DFT results

* NaNb$_{2}$O$_{5}$ in Cmmm: DFT (r2SCAN) atomic volume 12 Å3/atom